DFT-r2SCAN run on O-vacancy–H complex near the interface of HfO2 on SiO2 on Si(001) (model 2), 2.6 Å deep in a-SiO2 from interface 1 (top (001) surface of Si) (remark: one site in one model; not checked against measurements) finished: E_bind(H) referenced to H interstitial 2.7 Å deep in a-SiO2, EF = EV of Si, positive for binding = 0.13 eV, Eb (>0 bound) vs. interstitial H at 2.7 Å in a-SiO2, EF at Si mid-gap = 0.49 eV, binding energy of H relative to an interstitial H 2.7 Å into the amorphous SiO2, EF at the conduction-band minimum of Si (positive = bound) = 0.15 eV